Computed values

With HSEsol, we obtain for Cr2Mn3Al [P4/mmm] (biaxially strained by -1.5% in the (001) plane) a calculated band gap of 0.0 eV.
With DFT (PBEsol), we obtain for Cu3AsTe4 [P-43m] (at 0.5 GPa) a calculated band gap of 0.0 eV.
Calculations on Cs2ZrF6 [P-3m1] (on the lattice of Cs2TiF6) with DD-r²SCANH yield a calculated band gap of 12.1 eV.
Calculations on Cd6HfO8 [Fm-3m] (with the lattice vectors of Ca6HfO8) with HSE06 hybrid DFT yield a calculated band gap of 1.4 eV.
Calculations on VMoSSe3 [P3m1] with DFT (PBEsol) yield a calculated band gap of 0.0 eV.
With r2SCAN meta-GGA, we obtain for CrB-type NbB (biaxially strained by -1.6% in the (001) plane) a calculated band gap of 0.0 eV. In the lab, unstrained NbB (B_f, Cmcm) shows a band gap of 0 eV (a metal, no gap).
Calculations on Ca2SrO3 [P-3m1] with HSE06 hybrid DFT yield a calculated band gap of 5.0 eV.
With HSE06 hybrid DFT, we obtain for HfZrNiS4 [Cm] a calculated band gap of 0.9 eV.
With DFT (PBEsol), we obtain for MoN [R3m] a calculated band gap of 0.0 eV. In experiments on MoN (phase not stated), the band gap is 0 eV (a metal, no gap).
With HSE06 hybrid DFT, we obtain for AlBNP [Pmc21] (biaxially strained by +1% in the (001) plane) a calculated band gap of 1.6 eV.
With HSE06 hybrid DFT, we obtain for Sn3MgO4 [Amm2] (+1.5% shear, axes [010] and [100]) a calculated band gap of 1.5 eV.
Calculations on CsLiZnS2 [I-4m2] with HSE06 hybrid DFT yield a calculated band gap of 3.7 eV.
Calculations on chalcopyrite ZnSiP2 [I-42d] (biaxially strained by +1% in the (001) plane) with LAK yield a calculated band gap of 1.8 eV. Experimentally, unstrained ZnSiP2 (chalcopyrite, I-42d) has a band gap of 2.1 eV.
Calculations on Sr2LaTaO6 [C2/m] with DFT-LDA yield a calculated band gap of 3.6 eV.
Calculations on Ba3SrHf4O12 [Amm2] (biaxially strained by +1.2% in the (001) plane) with HSE06 hybrid DFT yield a calculated band gap of 5.3 eV.
With GW (G₀W₀@HSE06), we obtain for chalcopyrite ZnGeAs2 a calculated band gap of 1.4 eV. When ZnGeAs2 (I-42d) is measured, the band gap is 1.15 eV (chalcopyrite, at Γ).